Task: estimate the r2SCAN+rVV10 result for polar o-Hf0.5Zr0.5O2 with 12.5% of the cations replaced by Y and 3.12% of the O sites left vacant as compensation (unstressed, disorder represented by a single Hf14Zr14Y4O62 quasirandom cell).
Answer: volume per cation site 34.20 Å³ and mean polar displacement of the anions from their fluorite sites 0.234 Å

Task: estimate the PBE0-D3(BJ)/SMD//B3LYP-D4 result for the aqueous cleavage of the Si-N bond of Si(OSi(OH)3)(OH)2-NHSiH3 (a cluster model of nitride with silica on it) by F⁻ (3 additional explicit H₂O, etchant at 1 mol L⁻¹, associative reaction path) (remark: this method missed its lab check).
Answer: Gibbs energy of the product complex relative to the separated reactants (25 °C) -19.0 kJ/mol

Task: estimate the ωB97M-V//ωB97X-D3(BJ) result for gaseous SnMe3(NH2) (name: amidotrimethyltin) (remark: the ion is at best metastable).
Answer: share of the extra electron's orbital in the relaxed anion that lies outside the free atoms' occupied shells 12 % and root-mean-square radius of the extra electron's orbital in the relaxed anion 2.6 Å

Task: estimate the RPBE + a Boltzmann size-effect model result for Al2Ti (Cmmm) (orientation-averaged, single crystal, fully diffuse surfaces, a < b) (remark: not checked against measurements; its bulk resistivity comes from a calculation that missed its lab check).
Answer: square-wire resistivity at 295 K (5 nm wide) 60.5 μΩ cm, square-wire resistivity at 295 K (10 nm wide) 40.2 μΩ cm, square-wire resistivity at 295 K (20 nm wide) 29.9 μΩ cm and square-wire resistivity at 295 K (50 nm wide) 24.0 μΩ cm

Task: estimate the optB88-vdW//rev-vdW-DF2 result for the F-transfer step from adsorbed RuOF to the Ru(0001) surface, RuOF* → RuO* + F* (remark: this method puts whole depositions too far uphill).
Answer: reaction energy (each species adsorbed separately) 0.41 eV

Task: estimate the HSE06 on r2SCAN geometries result for an O atom (bonded to 1 In and 2 Ga; 2.55 Å from the defect) at an O vacancy holding one H (charge -1; as H on metal; the missing O was bonded to 3 In and 1 Ga; nearest metals In at 1.6 Å, In at 1.8 Å, In at 2.2 Å, Zn at 3.5 Å and Ga at 3.6 Å) in amorphous InGaZnO4 (remark: such values missed their lab check; a learned potential made the glass; metals trap two of the electrons, and in HSE06 such forms are almost never as stable as charge +1; the sign means little, as η is near 1).
Answer: quadrupole coupling C_Q of ¹⁷O 5.04 MHz

Task: estimate the r2SCAN+rVV10 result for a free-standing (011) film of 8 cation layers cut from polar orthorhombic (Pca21) ZrO2 (polar axis c, at -1.5% biaxial strain, with 1 × (OH⁻ added on the positive face and H⁺ added on the negative face) per 37 Å² cell) (remark: not checked against measurements).
Answer: mean bond length in cation layer 7 (counted from the polarization's positive face) 2.145 Å and mean bond length in cation layer 8 (counted from the polarization's positive face) 2.090 Å

Task: estimate the ωB97M-V/SMD//B3LYP-D4 result for the transition state in the aqueous cleavage of the Si-H bond of SiH(SiH3)2-H (a cluster model of silicon) by water (helped by H3PO4) (3 further explicit waters, etchant at 1 mol/L, direct path with no adduct; at this point: Si-O forms, Si-H breaks and 4 H transfers).
Answer: Si-H Wiberg bond order (bond to the leaving group) 0.39, intrinsic atomic orbital charge on the central Si 0.44 e, intrinsic atomic orbital charge on the leaving H -0.23 e and Si-O Wiberg bond order (forming bond) 0.37